formula; space group; system; method; remark; result
Hf2Ta3Si4; P2_1/c; -; optB88-vdW; -; density of states within about 0.4 eV of the Fermi level 0.348 states/eV per atom
Au3Ag3Al2; P-62m; point defect O_i (q = 0), 24-atom cell, from the pure elements; SOGGA; doubtful: it includes the strain energy of another functional's geometry; formation energy -1.48 eV
Cd2I3Br; Pm; -; HSE06+D3; -; "density 5.325 g/cm³; mean distance to the nearest neighbour 2.910 Å; lattice constant a 7.283 Å; lattice constant b 4.224 Å; lattice constant c 14.10 Å; β of the conventional cell 99.83 °"
CsNiBr3; P63/mmc; (11-20) surface, 14.8 Å film; DFT-r2SCAN; -; net magnetic moment 0.40 μB per atom
GeSc2Te4; I-4m2; -; DFT-PBEsol; doubtful: it relaxed to a cell whose proportions differ from the given one's by over 8%; volume 28.0 Å³ per atom
Zr3N; R-3c; -; DFT (LDA); -; density of states within about 0.4 eV of the Fermi level 0.818 states/eV per atom
RbSnSe2S; P-1; point defect Te_S, 25% Te; DFT-r2SCAN; -; "lattice constant a 7.007 Å; lattice constant b 7.412 Å; lattice constant c 8.029 Å; mean distance from the doped site to its 2 nearest neighbours 2.826 Å; change in volume per atom 3.257 %"
MoFe2Al; Fm-3m; (110) surface, 6.1 Å film; PBEsol+DMFT; not the ground state; "largest lasting moment of a d shell in the paramagnet 0.516 μB; largest instantaneous moment of a d shell 1.871 μB; mass enhancement of the quasiparticles 1.555"